Computed values

When an isolated neutral N–Al atom pair (lowest state found, referenced to the free atoms) is calculated with scalar-relativistic CCSD(T) (remark: not checked against measurements), the V(r = 0.3 Å) is 981.0 eV, the V(r = 0.35 Å) is 680.3 eV, the V(r = 0.4 Å) is 480.7 eV, the V(r = 0.45 Å) is 346.2 eV, the V(r = 0.5 Å) is 254.2 eV and the V(r = 0.6 Å) is 145.3 eV.

When an isolated neutral Nb–Re atom pair (lowest state found, referenced to the free atoms) is calculated with scalar-relativistic r2SCAN (remark: not checked against measurements), the V(r = 0.35 Å) is 10311.2 eV, the V(r = 0.4 Å) is 7074.5 eV, the V(r = 0.45 Å) is 4953.4 eV, the V(r = 0.5 Å) is 3489.9 eV, the V(r = 0.6 Å) is 1848.8 eV and the V(r = 0.7 Å) is 1056.3 eV.

We ran scalar-relativistic Hartree-Fock on an isolated pair of neutral Li and N atoms (lowest electronic state found, relative to the separate atoms) (remark: not checked against measurements) and found that its V(r = 0.6 Å) is 38.31 eV, its V(r = 0.7 Å) is 25.46 eV, its V(r = 0.8 Å) is 17.90 eV, its V(r = 0.9 Å) is 12.83 eV, its V(r = 1 Å) is 9.266 eV and its V(r = 1.1 Å) is 6.260 eV.

We ran scalar-relativistic MP2 on an isolated neutral Ti–As atom pair (lowest state found, referenced to the free atoms) (remark: not checked against measurements) and found that its V(r = 1.3 Å) is 27.77 eV, its V(r = 1.4 Å) is 17.53 eV, its V(r = 1.5 Å) is 10.71 eV and its V(r = 1.8 Å) is 1.293 eV.

When an isolated neutral Si–Ag atom pair (lowest state found, referenced to the free atoms) is calculated with scalar-relativistic MP2 (remark: not checked against measurements), the V(r = 0.5 Å) is 1227.1 eV, the V(r = 0.6 Å) is 703.3 eV, the V(r = 0.7 Å) is 430.5 eV, the V(r = 0.9 Å) is 166.6 eV, the V(r = 1 Å) is 101.4 eV and the V(r = 1.1 Å) is 62.31 eV.

When an isolated neutral Cr–La atom pair (lowest state found, referenced to the free atoms) is calculated with scalar-relativistic ωB97M-V (remark: not checked against measurements), the V(r = 2.2 Å) is -0.718 eV.

We ran scalar-relativistic MP2 on an isolated neutral Ag–Lu atom pair (lowest state found, referenced to the free atoms) (remark: not checked against measurements) and found that its V(r = 1.4 Å) is 36.73 eV, its V(r = 1.5 Å) is 23.30 eV, its V(r = 1.6 Å) is 14.47 eV, its V(r = 1.8 Å) is 4.964 eV, its V(r = 2 Å) is 0.764 eV and its V(r = 2.2 Å) is -1.156 eV.

When an isolated neutral K–Tc atom pair (lowest state found, referenced to the free atoms) is calculated with scalar-relativistic CCSD(T) (remark: not checked against measurements), the V(r = 2.2 Å) is 1.217 eV.